With PBE+D3(BJ), we obtain for Pt₄SeS₇ in P3m1 (remark: doubtful) a modulus of rigidity (Hill average) of 46.61 GPa, an E_VRH of 111.2 GPa, a stiffness matrix element C11 of 225.0 GPa, a stiffness matrix element C12 of 65.40 GPa, a stiffness matrix element C13 of 33.70 GPa and a stiffness matrix element C33 of 37.03 GPa. With PET-MAD-S 1.6 (machine-learned potential), we obtain for In₄ScAlAs₄N₂ in P3m1 a modulus of rigidity (Hill average) of 24.76 GPa, an E_VRH of 66.69 GPa, a stiffness matrix element C11 of 102.5 GPa, a stiffness matrix element C12 of 51.82 GPa, a stiffness matrix element C13 of 52.59 GPa and a stiffness matrix element C33 of 142.1 GPa. With MACE-MPA-0 (machine-learned potential), we obtain for Ru₃Ni in Cmc2₁ a modulus of rigidity (Hill average) of 146.6 GPa and an E_VRH of 378.7 GPa. With SevenNet-l3i5 (machine-learned potential), we obtain for Ba₂SrZr₂Nb₂O₁₂ in R-3m a modulus of rigidity (Hill average) of 90.22 GPa, an E_VRH of 228.1 GPa, a stiffness matrix element C11 of 275.1 GPa, a stiffness matrix element C12 of 97.32 GPa, a stiffness matrix element C13 of 113.0 GPa and a stiffness matrix element C33 of 254.6 GPa. With PET-OMat-S (machine-learned potential), we obtain for MnFe3Pt5Ni7 in P2 a modulus of rigidity (Hill average) of 91.42 GPa, an E_VRH of 231.6 GPa, a highest zone-center phonon frequency of the computed cell of 259.1 cm⁻¹ and a Fe₄Pt₅Ni₇–Mn₄Pt₅Ni₇ mixing energy (Cmm2 endmembers as reference) of -3.435 meV atom⁻¹. With PET-OMAD-S (machine-learned potential), we obtain for In₂Al₃As₅ in R3m a modulus of rigidity (Hill average) of 29.64 GPa, an E_VRH of 76.48 GPa, a stiffness matrix element C11 of 106.0 GPa, a stiffness matrix element C12 of 41.27 GPa, a stiffness matrix element C13 of 33.56 GPa and a stiffness matrix element C33 of 118.6 GPa. With PBE, we obtain for Ga₂AlAsSb₂ in Imm2 a modulus of rigidity (Hill average) of 31.33 GPa, an E_VRH of 77.88 GPa, a Poisson's ratio (Hill) of 0.243, an empirically estimated Vickers hardness of 4.731 GPa, a polycrystalline longitudinal sound velocity of 4.374 km/s and an aggregate shear-wave velocity V_S of 2.549 km/s. With MACE-MPA-0 (machine-learned potential), we obtain for In₄GaAs₂Sb₃ in R3m a modulus of rigidity (Hill average) of 19.45 GPa, an E_VRH of 51.07 GPa, a stiffness matrix element C11 of 77.41 GPa, a stiffness matrix element C12 of 32.14 GPa, a stiffness matrix element C13 of 26.60 GPa and a stiffness matrix element C33 of 83.82 GPa. Calculations on Cd6S4TeSe in C222 with MACE-MPA-0 (machine-learned potential) yield a modulus of rigidity (Hill average) of 13.99 GPa, an E_VRH of 38.02 GPa, a highest zone-center phonon frequency of the computed cell of 256.8 cm⁻¹, a Cd₃S₂Se–Cd₃S₂Te mixing energy (I-4m2 endmembers as reference) of 4.442 meV atom⁻¹, a Poisson's ratio (Hill) of 0.359 and a polycrystalline longitudinal sound velocity of 3.604 km/s. With PET-OMAD-S+D3(BJ) (machine-learned potential), we obtain for Cd5HgS3TeSe2 in Pm a modulus of rigidity (Hill average) of 14.17 GPa, an E_VRH of 39.24 GPa, a highest zone-center phonon frequency of the computed cell of 293.2 cm⁻¹, a Cd₅HgS₃Te₃–Cd₅HgS₃Se₃ mixing energy (Pm endmembers as reference) of 0.683 meV atom⁻¹, a Poisson's ratio (Hill) of 0.385 and a polycrystalline longitudinal sound velocity of 3.560 km/s. Calculations on Ba₄F₄I₃Cl in I4mm with SevenNet-l3i5 (machine-learned potential) yield a modulus of rigidity (Hill average) of 9.59 GPa, an E_VRH of 24.39 GPa, a highest zone-center phonon frequency of the computed cell of 270.5 cm⁻¹, a BaFI–BaFCl mixing energy (P4/nmm endmembers as reference) of 12.00 meV atom⁻¹, a Poisson's ratio (Hill) of 0.271 and a polycrystalline longitudinal sound velocity of 2.512 km/s. With MACE-MPA-0 (machine-learned potential), we obtain for ScGaBiAlO₆ in R3 a modulus of rigidity (Hill average) of 67.55 GPa, an E_VRH of 174.5 GPa, a stiffness matrix element C11 of 276.7 GPa, a stiffness matrix element C12 of 133.9 GPa, a stiffness matrix element C13 of 70.02 GPa and a stiffness matrix element C33 of 194.8 GPa.